Computed values

Compound  Functional  Result
Σ = 5 (210) grain boundary in pure molybdenum  r2SCAN (VASP, on a learned potential's structure, coarse mesh)  grain boundary formation energy 2.215 J m⁻²
B substituting for Si in plane 3 (site 1, 4 Si neighbors) at the a-Ti<sub>0.50</sub>Si<sub>0.50</sub>/Si interface, wide sample 1  a tunnelling model on r2SCAN (our DFT code, unrelaxed)  common logarithm of the specific contact resistance ρ<sub>c</sub> in Ω·cm² -8.82